Simulation summary

When the reaction CH3CH2C(O)CHCHCHCH* → CH3CHC(O)CHCHCHCH* + H* on Rh(111) is calculated with harmonic transition-state theory on optB88-vdW//rev-vdW-DF2 (remark: the same calculation in rev-vdW-DF2 missed its lab check on barriers), the log10 of the forward rate constant in s⁻¹ (200 °C) is 9.4, the log10 of the forward rate constant in s⁻¹ (300 °C) is 10.0, the log10 of the forward rate constant in s⁻¹ (400 °C) is 10.4 and the log10 of the backward rate constant in s⁻¹ (300 °C, per site at unit coverages) is 6.4.

We ran harmonic transition-state theory on rev-vdW-DF2 on the decomposition of chemisorbed or physisorbed SiFCH3 to surface-bound SiCH3 and F on Co/Si-terminated CoSi(100) (remark: this method missed its lab check on barriers) and found that its log10 of the forward rate constant in s⁻¹ (200 °C) is 6.6, its log10 of the forward rate constant in s⁻¹ (300 °C) is 7.5, its log10 of the forward rate constant in s⁻¹ (400 °C) is 8.1 and its log10 of the backward rate constant in s⁻¹ (300 °C, per site at unit coverages) is 10.5.

When the reaction Ru(cyclo[C(CHCH3)CHCHCHCH])(EtCp)* → Ru(EtCp)* + cyclo[C(CHCH3)CHCHCHCH]* on Ru(0001) is calculated with harmonic transition-state theory on r2SCAN+rVV10//rev-vdW-DF2 (remark: the same calculation in rev-vdW-DF2 missed its lab check on barriers), the log10 of the forward rate constant in s⁻¹ (200 °C) is 11.8, the log10 of the forward rate constant in s⁻¹ (300 °C) is 12.1, the log10 of the forward rate constant in s⁻¹ (400 °C) is 12.3 and the log10 of the backward rate constant in s⁻¹ (300 °C, per site at unit coverages) is 3.5.

When the reaction Co(cyclo[C(CHCH3)CHCHCHCH])(EtCp)* → Co(EtCp)* + cyclo[C(CHCH3)CHCHCHCH]* on Si-terminated CoSi2(111) is calculated with harmonic transition-state theory on r2SCAN+rVV10//rev-vdW-DF2 (remark: the same calculation in rev-vdW-DF2 missed its lab check on barriers; the saddle is mainly another motion than the bond's breaking), the log10 of the forward rate constant in s⁻¹ (200 °C) is -5.2, the log10 of the forward rate constant in s⁻¹ (300 °C) is -2.0, the log10 of the forward rate constant in s⁻¹ (400 °C) is 0.3 and the log10 of the backward rate constant in s⁻¹ (300 °C, per site at unit coverages) is -16.9.